First-principles data

With HSE06, we obtain for substitutional B on the Si site next to substitutional B on the Si site in hafnon (HfSiO4) (q = -1, S = 1/2, approximately C1 symmetry) (remark: this charge is never the stable one) a net unpaired spin on all boron atoms combined of -0.01 electrons, a net unpaired spin on all hafnium atoms combined of -0.02 electrons, a net unpaired spin on all oxygen atoms combined of 1.03 electrons and a net unpaired spin on all silicon atoms combined of 0.00 electrons.
Calculations on the band of the rock of CH3 bonded to In (4 modes per cell) at the reacting site after the step InMe3 → InMe2* + Me* on Ru(0001), with a quarter layer of O in hcp hollows (2×2) (1.0 nm² cell) with rev-vdW-DF2 (remark: such values missed their lab check in r2SCAN+rVV10; the product may have lower forms) yield a mean harmonic wavenumber weighted by IR intensity of 748 1/cm.